DFT results

According to r²SCAN, Mo4MgAl19 [P1] (pair in the close arrangement) has a shortest Mg–Mg distance of 2.771 Å.

At the r²SCAN level, YMgZn11 [P1] (two widely spaced dopants) shows a shortest Mg–Mg distance of 4.278 Å.

At the GGA-PBEsol level, Na9Li6Mg [R3m] (pair in the close arrangement) shows a shortest Mg–Mg distance of 3.133 Å.

According to r²SCAN, Mg2Nb16C9 [C2/m] (pair in the close arrangement) has a shortest Mg–Mg distance of 3.033 Å.